Calculated properties

When WNiB2 (space group No. 63) is calculated with r²SCAN, the modulus of rigidity is 181 GPa and the modulus of elasticity is 458 GPa.
We ran r2SCAN+D4 on HfMo6S14I4Br2Cl6 (space group No. 5) and found that its modulus of rigidity is 9 GPa and its modulus of elasticity is 23 GPa.